Calculated properties

Crystal  Case  Theory  Remark  Infrared intensity per cell for polarization perpendicular to the surface [km/mol]
Si(100)-(2×1) with the dangling bond of each dimer atom saturated by H  band of the bend of SiH bonded to three Si (4 modes per cell) at the reacting site before the step Si-H* + SiMe3Cl → Si-SiMe3* + HCl, 1.2 nm² cell  r2SCAN+rVV10  not checked against measurements; this method's intensities are noisy on Si and Ge, and weak ones by twofold or more  1.1